First-principles data

2H-stacked MoTe$_2$ (P63/mmc) in which iodine substitutes for 2.08% of the tellurium atoms (impurity density 5.4×10²⁰ cm⁻³), bulk layered host at its undoped r2SCAN+rVV10 lattice constants, regularly spaced neutral dopants, without spin-orbit effects | LAK on r2SCAN+rVV10 geometries (remark: the same calculation in HSE06 missed its lab check) | calculated change in the band gap on doping (between the host-like band edges) -0.022 eV
hexagonal GeO$_2$, pair made of Si at the Ge position and Si at the Ge position, charge 0, C1 symmetry, local vibrational mode: the 2nd highest of 16 | DFT (r2SCAN) (remark: its lab check passed, but had no case like this) | harmonic wavenumber 1045 cm-1 | harmonic wavenumber (³⁰Si in place of ²⁸Si at both of the defect's Si) 1041 cm-1
Ta2C (space group P-3m1), Os migration by the vacancy mechanism, on Ta's site, paired with a vacancy of Ta | RPBE on r2SCAN geometries (remark: the same calculation in r2SCAN missed its lab check) | activation energy of diffusion at a fixed vacancy concentration 2.71 eV
Ir(111) slab with a p(2×2) array of O adatoms in threefold fcc positions (¼ monolayer), O atom (in C3CoNO4; bonded to N) of reacted Co(CO)3(NO) (split into C2CoNO3 (on Ir) and CO (on Ir and O)), adsorption density 0.98 nm⁻² | r2SCAN ΔSCF on r2SCAN+rVV10 geometries (remark: its lab check passed, but had no case like this; other products may be lower) | core-level O 1s binding energy (from the Fermi level, calibrated to one measured line) 531.01 eV
Pd (space group No. 225), under [100] uniaxial tensile stress | DFT (PBEsol) (remark: the same calculation in r2SCAN missed its lab check; in r2SCAN an instability sets in before the peak) | ideal tensile strength (first peak of the true stress) 28.4 GPa
silicon monovacancy near the interface of Si$_2$N$_2$O with the (001) face of silicon, 0.9 Å into the Si from interface 2, at a site bonded to 1 N + 1 O + 2 Si | TASK (remark: one site in one model; its rebonding leaves an atom further out short of a bond; a broken-symmetry spin state; the same calculation in HSE06 missed its lab check) | effective correlation energy U (charge +1) 0.30 eV
low-cristobalite SiO$_2$ (101) facet terminated by single silanols at 4.9/nm², C atom (bonded to 3 H and In; one of 2 alike) of intact adsorbed InMe2Cl, adsorption density 0.61 nm⁻² | r2SCAN ΔSCF on r2SCAN+rVV10 geometries (remark: its lab check passed, but had no case like this) | core-level C 1s binding energy (from the vacuum level of the adsorbate-free surface, calibrated to one measured line) 289.37 eV
a shorted capacitor of polar (Pca21) Hf0.5Zr0.5O2 (111) between Pt(111) electrodes, 6 cation planes thick, ordered alloy, fcc Pt strained to fit the film, abrupt single-domain model, polarization counted from cubic fluorite, with 1 O removed for each outermost cation at its top interface, polarized toward the top interface | TASK on r2SCAN+rVV10 geometries (remark: not checked against measurements; an electrode reconstructed; the film became polar in the plane at an interface; an electrode reconstructed in the reference capacitor) | shift of the top interface's electron barrier from the stoichiometric interface's -1.42 eV
chlorinated monoclinic HfO2(-111), with 9.2 Cl per nm², reaction Hf* + 4 Cl* + PF3(g) → Hf vacancy + HfCl4(PF3)(g) at a top Hf atom (originally bonded to 4 O and 3 Cl), 1.31 nm² cell | rev-vdW-DF2//r2SCAN+rVV10 (remark: not checked against measurements; includes the strain of a crowded layer; may include a rearrangement of the surface) | overall reaction energy per atom removed 0.61 eV
amorphous InZnO_x (In/Zn = 1/1), O atom (bonded to 2 In and 2 Zn; 2.82 Å from the defect) at an O vacancy holding one H (charge +1; as H on metal; the missing O was bonded to 3 In and 1 Zn; nearest metals Zn at 1.8 Å, In at 2.2 Å, In at 2.3 Å, In at 2.8 Å and In at 2.9 Å) | DFT (r2SCAN) (remark: such values missed their lab check; a learned potential made the glass) | quadrupole coupling C_Q of ¹⁷O 1.61 MHz | field-gradient asymmetry η 0.89
exchange reaction Nb(CH$_3$)$_3$Cl$_2$(g) + Zn(C$_2$H$_5$)$_2$(g) → Nb(C$_2$H$_5$)(CH$_3$)$_2$Cl$_2$(g) + Zn(C$_2$H$_5$)(CH$_3$)(g) | ωB97X-D3(BJ) | Nb-C distance (new bond in the first product) 2.13 Å | Nb-C Mayer bond order (new bond in the first product) 1.08 | Hirshfeld charge on the Nb in the first product 0.78 e | Zn-C distance (new bond in the second product) 1.94 Å | Zn-C Mayer bond order (new bond in the second product) 1.01 | Hirshfeld charge on the Zn in the second product 0.48 e
the reaction Ni(PF3)4* → Ni(PF3)3* + PF3* on Ni/Si-terminated NiSi(111) precovered with 3.9 CH3 per nm², 1.54 nm² cell | harmonic transition-state theory on r2SCAN+rVV10//rev-vdW-DF2 (remark: the same calculation in rev-vdW-DF2 missed its lab check on clean surfaces' barriers; the barrier may be too high, as the path starts above the reactants' lowest state; may be too fast, as any rise to the separated fragments isn't counted) | log10 of the forward rate constant in s⁻¹ (200 °C) -3.0 | log10 of the forward rate constant in s⁻¹ (300 °C) -0.5 | log10 of the forward rate constant in s⁻¹ (400 °C) 1.3 | log10 of the reaction probability per collision from the gas (300 °C, if the layer doesn't block it) -12.9
hydroxylated (0001) surface of hexagonal La$_2$O$_3$ with 10.0 OH groups per square nanometer, band of the O-H stretch of weakly hydrogen-bonded OH bonded to Hf and two La (one mode per cell) at the reacting site after the step O-HfCl3* + H2O → O-HfCl2(OH)* + HCl (earlier: HfCl4 binds at O-H and loses Cl as HCl), 1.2 nm² surface cell | DFT (PBEsol) (remark: such values missed their lab check in r2SCAN+rVV10; one of several forms of this termination; the product may have lower forms) | harmonic wavenumber 3569 cm-1
Ge(100)-(2×1):H,OH (one of each per dimer, OH at the same end of every dimer in a row), gain peak (mostly the antisymmetric C-H stretch of CH3 bonded to C; the lower in wavenumber of 2 such) in the infrared difference spectrum (after less before, reacting groups only, field normal to the surface, 20 cm-1 line width) of the step O-H* + Hf(NEtMe)4 → O-Hf(NEtMe)3* + HNEtMe, 1.3 nm² surface cell | r2SCAN+rVV10 (remark: not checked against measurements; the product may have lower forms) | infrared intensity gained (per cell, as that of one line of the same height) 11 km/mol
vitreous La$_2$Hf$_2$O$_7$, reaction La-O + NH3 → La-NH2 + H-O of one molecule with one La-O bond, a single bond of length 2.43 Å selected for low TS energy, target La bound to 5 O, departing O bound to 1 Hf plus 2 La at 118° and 129° from the bond | r2SCAN+rVV10 (remark: this method missed its lab check on reaction energies; a learned potential made the glass; other bonds change too; the search is unsure in glasses with a metal; the attacked bond doesn't fully break) | free energy of reaction (each gas at 1 bar, 25 °C) 0.54 eV | free energy of reaction (each gas at 1 bar, 400 °C) 1.16 eV | free energy of reaction (each gas at 1 bar, 900 °C) 1.93 eV
amorphous In-Ga-Zn oxide (In:Ga:Zn = 2:3:1), O atom (bonded to 4 In; 2.98 Å from the defect) at an O vacancy (charge +2; the missing O was bonded to 1 In and 2 Ga; nearest metals Ga at 2.0 Å, In at 2.0 Å, Ga at 3.0 Å, Ga at 3.1 Å and Ga at 3.5 Å) | DFT (r2SCAN) (remark: such values missed their lab check; a learned potential made the glass; the sign means little, as η is near 1) | quadrupole coupling C_Q of ¹⁷O 2.85 MHz | field-gradient asymmetry η 0.99